GaN, $\mathrm{N_{i}}$–$\mathrm{Sc_{Ga}}$, charge 0, spin 1/2, about C1 symmetry, nucleus: Ga with 4 N at 1.91 to 1.96 Å, 4.39 Å from the atom with the most spin
functional: PBEsol on HSE06 geometries
⁶⁹Ga quadrupole coupling constant: 7.31 MHz
local spin population from Voronoi analysis: 0.003 electrons

β-Ga2O3 (space group C2/m), Li on Ga's site next to Ti on Ga's site, charge +1, spin 1, on the Ga site with 4 O at a mean 1.84 Å and the Ga site with 6 O at a mean 2.00 Å, about C1 symmetry, nucleus: Ga with 4 O at 1.82 to 1.89 Å, 4.73 Å from the atom with the most spin
functional: hybrid DFT (HSE06)
⁶⁹Ga quadrupole coupling constant: 21.6 MHz
EFG asymmetry (V$_{xx}$ − V$_{yy}$)/V$_{zz}$: 0.76
local spin population from Voronoi analysis: -0.006 electrons
s-projected spin magnetization within the atom's PAW sphere: -0.005 electrons
site-projected net spin of p character (PAW sphere): -0.009 electrons
d-orbital spin population in the atom's PAW sphere: 0.004 electrons